Computed values

## the aqueous cleavage of the Si-H bond of SiH-H on an edge of a ten-atom cage cut from silicon and capped with H, as on a (100) face (a cluster model of silicon) by water (helped by H3PO4), 3 further explicit waters, etchant at 1 mol/L, direct path with no adduct
LC-ωPBE-D3(BJ)/SMD//B3LYP-D4 results
remark: this method missed its lab check
ΔG of the reactant complex vs. separated reactants (25 °C): 21.3 kJ mol⁻¹
Gibbs free energy of activation for Si–O bond formation, Si–H bond cleavage and 4 H transfers at 25 °C relative to the separated reactants: 134.6 kJ mol⁻¹
Gibbs free energy of the product complex relative to the separated reactants at 25 °C: -17.1 kJ mol⁻¹

## acid hydrolysis of the Si–N bond in the silicon nitride cluster model SiF3-NHSiF3 by H3O⁺ in aqueous solution, extra explicit waters: 3, etchant: 1 M, mechanism: associative
r²SCAN-D4/SMD//B3LYP-D4 results
remark: this method missed its lab check; probably too high, as the hydronium must stay beside the bond
ΔG of the reactant complex vs. separated reactants (25 °C): 29.3 kJ mol⁻¹
ΔG‡(TS1) vs. separated reactants (Si–O formation, 25 °C): 41.6 kJ mol⁻¹
G(first intermediate, adduct) − G(separated reactants) at 25 °C: 29.4 kJ mol⁻¹
G(INT2, adduct) − G(separated reactants) at 25 °C: 32.9 kJ mol⁻¹
ΔG(TS3, H transfer) vs. separated reactants at 25 °C: 35.7 kJ mol⁻¹
G(INT3, adduct) − G(separated reactants) at 25 °C: 16.6 kJ mol⁻¹